At the TASK level, a C dangling bond back-bonded to three Si atoms near the interface of SiO2 on the polar faces of 4H-SiC (model 3) (0.9 Å inside 4H-SiC from interface 2, SiO2/4H-SiC on the (000-1) C face) (remark: one site in one model; one charge is only metastable; the same calculation in HSE06 failed its lab check) shows a thermodynamic transition level ε(+1/0) relative to the 4H-SiC valence band maximum of -0.29 eV.